DFT results

At the HSE06 hybrid DFT level, GaC2H6TeI (P1, triclinic) shows a calculated energy gap of 2.08 eV.
According to r2SCAN meta-GGA, CaNi2O2 (P-3m1, trigonal) has an elastic shear modulus of 60 GPa and a modulus of elasticity in tension of 157 GPa.
At the HSE06 hybrid DFT level, PbHfO4 (Cmmm, orthorhombic) shows a calculated Eg^dir of 2.49 eV.
At the the study of a defect in DD-RSH-CAM (with r2SCAN+rVV10's lattice and size correction) level, H at an interstitial site in lead sesquioxide (R-3, rhombohedral) shows a Hi donor transition level below the CBM, calculated with DD-RSH-CAM of 0.88 eV, a DD-RSH-CAM acceptor ionisation energy of the defect, measured from the valence band edge of 2.13 eV, a depth of the deepest CTL from the closest band edge (DD-RSH-CAM functional) of 0.88 eV and a ΔE_form(H_i, q = +1, EF = E_VBM) from DD-RSH-CAM with a H2(g) reservoir of -1.75 eV.